Formula; Symmetry; System; Functional; Remark; Result
MnNiN₂; I-42d, No. 122; iron-on-nickel substitution, 1 in 8; MACE-MPA-0 (machine-learned potential); -; substitution energy E_sub -0.41 eV
silver indium selenide (AgInSe₂); R-3m, No. 166; lead-on-indium substitution, 1 in 7; LAK; -; electronic DOS in a window of about ±0.4 eV centered on the Fermi energy 0.374 states/eV per atom
orthorhombic SrCuO₂; -; calcium-on-strontium substitution, 1 in 8; r2SCAN+SOC; -; electronic DOS in a window of about ±0.4 eV centered on the Fermi energy 0.174 states/eV per atom
K₃H₂F(100) surface; Immm, No. 71; 3.9 Å film; HISS; -; EA 0.53 eV
La₅Ge₂Sb; Fmmm, No. 69; neutral antimony vacancy defect, 32-atom cell, from the pure elements; DFT-PBEsol; -; formation enthalpy 3.83 eV
In2SiS3; P-1; sheet, 2 layers; DFT (LDA); -; EA 3.06 eV
Sc₆O₅; C2/m, No. 12; -; SevenNet-l3i5 (machine-learned potential); -; "Voigt–Reuss–Hill shear modulus 68.03 GPa; VRH Young's modulus 177.5 GPa; highest Γ-point phonon frequency of the simulation cell 457.6 cm^-1; Hill-averaged Poisson ratio 0.305; longitudinal sound speed in the polycrystalline material 7.518 km/s; aggregate shear-wave velocity V_S 3.983 km/s"
LiAgC₂(11-20) surface; P-6m2, No. 187; 5.6 Å film; optB88-vdW; -; EA 4.06 eV
RuPd₂NiGe₂(100) surface; P4₂/nmc, No. 137; 5.5 Å film; DFT-PBEsol; -; electron work function 4.72 eV
K2AgAuS2; C2/m; -; optB86b-vdW; -; average electron effective mass 0.46 m_0
MgLa2Sn9; P4/mmm; neutral Mg-on-La antisite, 24-atom cell, from the pure elements; DFT-r2SCAN; -; formation enthalpy 2.56 eV
Sc5ZrAu4; P4/mmm; (110) surface, 9.3 Å film; r2SCAN+D3(BJ); -; γ_surf 1.52 J m⁻²
HgMg2S2Se; P3m1; -; MACE-MPA-0 (machine-learned potential); -; atomic volume 25.8 A^3/atom
B1 indium nitride; -; neutral cobalt interstitial defect, 32-atom cell; DFT-PBEsol; -; "electronic DOS in a window of about ±0.4 eV centered on the Fermi energy 0.221 states/eV per atom; spin polarization near E_F -55.41 %; total spin moment per cell 1.065 Bohr magnetons; largest atomic spin magnetic moment 0.793 Bohr magnetons"
LiFePb₂O₆; -; (010) slab, about 8 Å thick (on the ordered crystal's own axes), with Zr for the outermost Pb; DFT (LDA); -; largest atomic spin magnetic moment 2.697 Bohr magnetons
AcTlSe₂(11-20) surface; R-3m, No. 166; 9.0 Å film; DFT-PBEsol; -; EA 2.46 eV
RuPt₂Ni₂Al₅; P4mm, No. 99; -; DFT-r2SCAN; -; "a 3.002 Å; cell length c 14.56 Å; theoretical density 9.410 g cm⁻³; mean nearest-neighbour distance 2.542 Å; min. internuclear distance 2.505 Å"
MnTi₂S₄; C2/m, No. 12; -; DFT-PBEsol; -; "electronic DOS in a window of about ±0.2 eV centered on the Fermi energy 0.528 states/eV per atom; spin polarization near E_F -37.39 %; Voigt–Reuss–Hill shear modulus 58.39 GPa; VRH Young's modulus 128.6 GPa; largest atomic spin magnetic moment 3.162 Bohr magnetons; Hill-averaged Poisson ratio 0.101"
VPd₅(100) surface; Cmmm, No. 65; 3.8 Å film; DFT-HSE06; doubtful; electron work function 4.54 eV
Ba2MgAg7; P-4m2; neutral Mg-on-Ag antisite (site 4 of 5), 30-atom cell, from the pure elements; DFT-HSE06; doubtful: it includes the strain energy of another functional's geometry; formation enthalpy -0.03 eV
Ca₂Ga₂Al₅; P4/mmm, No. 123; neutral aluminum vacancy defect (12-fold site), 36-atom cell, from the pure elements; PET-MAD-S 1.6 (machine-learned potential); -; formation enthalpy 0.39 eV
B20 cobalt monosilicide; P2₁3, No. 198; cadmium-on-silicon substitution, 1 in 16; r2SCAN+rVV10; doubtful: the moment doesn't fit the electron count, so bands are partly filled on this k-mesh; calculated electronic gap between occupied and empty levels 0.000 eV
gamma-titanium aluminide; P4/mmm, No. 123; molybdenum-on-aluminum substitution, 1 in 16; DFT-PBEsol; -; substitution energy E_sub 0.62 eV
HfFeGe(001) surface; P4/nmm, No. 129; 6.2 Å film; r2SCAN+rVV10; -; EA 3.15 eV
SnGeSe2; Pmn21; Al substituting for Sn, 12.5% Al; r2SCAN+rVV10; -; "a 3.942 Å; unit-cell parameter b 11.63 Å; cell length c 4.335 Å; average distance from the dopant site to its 3 nearest neighbors 2.486 Å; volume change per atom -2.343 %"
Po3Se; Im-3m; -; PBEsol+SOC; doubtful: it includes the strain energy of another functional's geometry; enthalpy of mixing ΔH_mix with respect to pure Pm-3m polonium and Pm-3m selenium 0.114 meV per atom
Fe₅Ag₂Pt₂Ni; Pmm2, No. 25; -; DFT-r2SCAN; doubtful: it includes the strain energy of another functional's geometry; mixing enthalpy with respect to Pmmm Fe₅Pt₄Ni and Pmmm Fe₅Ag₄Ni -18.5 meV per atom
SrCu₂Sn; P6₃/mmc, No. 194; -; PET-OMAD-S (machine-learned potential); -; "Voigt–Reuss–Hill shear modulus 27.75 GPa; VRH Young's modulus 70.13 GPa; C11 134.6 GPa; C12 55.11 GPa; C13 12.83 GPa; C33 63.32 GPa"
Cd2Zn3STe4; R3m; -; Stillinger-Weber (force field); -; "C44 21.12 GPa; Hill-averaged Poisson ratio 0.321; longitudinal sound speed in the polycrystalline material 3.784 km/s; aggregate shear-wave velocity V_S 1.942 km/s; θ_D^el 212.2 K"
BaO₄(100) surface; C2/c, No. 15; 4.9 Å film; r2SCAN+rVV10; doubtful: it includes the strain energy of another functional's geometry; γ_surf 0.49 J m⁻²
RhNi4CuAl6; Amm2; neutral H interstitial, 24-atom cell; optB86b-vdW; -; electronic DOS in a window of about ±0.4 eV centered on the Fermi energy 0.353 states/eV per atom
AgInTe₄; P-1, No. 2; -; DFT-r2SCAN; -; "Voigt–Reuss–Hill shear modulus 13.09 GPa; VRH Young's modulus 33.92 GPa; Hill-averaged Poisson ratio 0.296; longitudinal sound speed in the polycrystalline material 2.610 km/s; aggregate shear-wave velocity V_S 1.406 km/s; θ_D^el 149.3 K"